Calculated properties

At the r²SCAN level, an In atom (neighbours O at 2.05, 2.07, 2.10, 2.13 and 2.32 Å; nearest metal In at 3.20 Å; 4.96 Å from the defect) at an O vacancy holding one H (charge 0; as H on metal; the missing O was bonded to 2 Ga and 1 Zn; nearest metals Ga at 1.7 Å, Ga at 1.8 Å, Zn at 2.0 Å, Ga at 3.5 Å and Zn at 3.6 Å) in amorphous 1:3:2 indium-gallium-zinc oxide (remark: a learned potential made the glass; this form is never the stable one in HSE06) shows a site-projected s spin magnetisation (PAW sphere) of 0.003 electrons, a p contribution to the atom's net spin in its projector augmented-wave (PAW) sphere of 0.003 electrons and a spin-up minus spin-down d occupation in the atom's PAW sphere of 0.001 electrons. According to scalar-relativistic ωB97M-V, the Mn + Mo system (two neutral atoms in free space) (lowest-energy electronic solution found, vs. two non-interacting atoms) (remark: not checked against measurements) has a pair potential V(r) at r = 2 Å of 0.569 eV and a pair potential V(r) at r = 2.2 Å of -0.038 eV. According to RPBE//r²SCAN+rVV10, the etch step (*Ge)(*GeH)(*Si)Si(OH) + H2O(g) + H2O(g) → (*Ge)(*GeH)Si(OH)2 + *SiH + H2O(g) (H2O breaking the Si-Si back bond, with a second H2O as the proton's relay) on dimerized Si0.5Ge0.5(100) with OH at the Si end and H at the Ge end of each dimer, on alternating sides of the row (reacting Si initially bonded to O (1.66 Å), Si (2.36 Å), Ge (2.40 Å) and Ge (2.47 Å), breaking the 2.36 Å bond, cell area 1.22 nm²) (remark: r2SCAN+rVV10 missed its lab check on barriers; one random arrangement of the alloy) has an activation energy from the adsorbed state of 2.01 eV, a ΔETS vs. isolated reactants of 1.41 eV and an energy barrier for the back reaction from the adsorbed product complex of 1.39 eV. At the RPBE//r²SCAN+rVV10 level, the reaction SiH2Cl* → SiH* + HCl(g) (elimination from an adsorbed fragment; the group's Cl leaves with one of its own H atoms) at the two atoms of one dimer (Si-SiH2Cl and Si-H) on hydrogen-passivated (2×1) reconstruction of the silicon (001) surface, outside the reaction site (surface supercell of 2.36 nm²) (remark: not checked against measurements) shows an overall reaction energy, products separated of 2.53 eV, an E_rxn, adsorbed final state, no desorption of 2.64 eV and an E_des of the gaseous product of -0.12 eV. According to HSE06 ΔSCF on r²SCAN geometries, F on O's site in alpha-SnO in P4/nmm (charge +1, atom: O with 4 Sn at 2.15 to 2.26 Å, 3.9 Å from the defect) (remark: such values missed their lab check) has an O 1s XPS chemical shift relative to the defect-free host of 0.34 eV. At the ωB97M-V//ωB97X-D3(BJ) level, gaseous WS (name: tungsten monosulfide) (remark: a ground state's spin is unsure) shows a W 6s character of the vertically ionized orbital of 76 %, a W 5d character of the vertically ionized orbital of 20 % and a √⟨r²⟩ of the orbital emptied upon vertical ionization of 1.8 Å. At the r²SCAN on r²SCAN+rVV10 geometries level, the reaction Si-O + H2O → Si-OH + H-O of one molecule with one Si-O bond in amorphous SiOₓ with x = 1.5 (modelled as Si44O66) (at one 1.65 Å bond picked for a low transition state, with the attacked Si bonded to 3 O and 1 Si, and the leaving O to 2 Si at an angle of 121° to the bond) (remark: the same calculation in r2SCAN+rVV10 missed its lab check on reaction energies; the glass is a bond-switching model) shows a ΔEr with respect to the isolated gas molecule and the empty glass host (exothermic if < 0) of -0.03 eV. According to PBE0-D3(BJ)/SMD//B3LYP-D4, the rupture of the Si–N linkage of Si(NH2)F2–NHSiH3 (a molecular model of silicon nitride) by HF and H3O⁺ acting together in water (extra explicit H2O: 3, etchant: 1 mol/L, preassociated, mechanism: associative, path: alternative to lowest found) (remark: this method missed its lab check; ωB97M-V's Si-N barriers are far below those from measured etch rates) has a Gibbs free energy barrier at 25 °C (largest rise from the reactants or any preceding minimum) of 47.6 kJ mol⁻¹. At the HSE06 on r²SCAN geometries level, an O atom (bonded to 3 In and 1 Ga; 2.52 Å from the defect) at an O vacancy holding two H (charge 0; as two H on metals; the missing O was bonded to 1 In and 2 Ga; nearest metals Ga at 1.9 Å, Ga at 2.0 Å, In at 2.2 Å, In at 3.5 Å and Ga at 3.7 Å) in a-In-Ga-O (cation ratio In:Ga = 1:1) (remark: such values missed their lab check; a learned potential made the glass) shows a ¹⁷O C_Q of 3.11 MHz. At the HSE06 on r²SCAN geometries level, an O atom (bonded to 3 Ga; 1.67 Å from the defect) at an O vacancy (charge +2; the missing O was bonded to 3 Ga; nearest metals Ga at 1.7 Å, Ga at 2.0 Å, Ga at 2.0 Å, Ga at 3.0 Å and Ga at 3.5 Å) in Ga2O3 in the amorphous state (remark: such values missed their lab check; a learned potential made the glass; includes a lasting rearrangement of the glass) shows a ¹⁷O C_Q of 5.53 MHz. At the rev-vdW-DF2 on r²SCAN+rVV10 geometries level, the reaction Si-C + H2 → Si-H + H-C of one molecule with one Si-C bond in Si32C16O48H32 supercell representing OSG (SiCOH) with one CH2 bridge per three oxygen bridges (a single typical 1.88 Å bond between the attacked Si (bound to 2 O, 2 C) and the leaving C (bound to 2 H, 2 Si, angles to the bond 107°, 108°, 118°)) (remark: barely checked against measurements; the glass is a bond-switching model; other bonds change too; probably about 0.2 eV too low, to judge by coupled cluster on molecules) shows a TS energy (relative to the isolated molecule and bare glass) of 2.93 eV and an E_act with respect to the molecule's most favorable state next to the bond of 3.03 eV. At the r²SCAN-D4//ωB97X-D3(BJ) level, the gas-phase dissociation SeMe(SMe) → Se(SMe) + CH3 (remark: not checked against measurements) shows a bond dissociation energy at 0 K of 2.02 eV.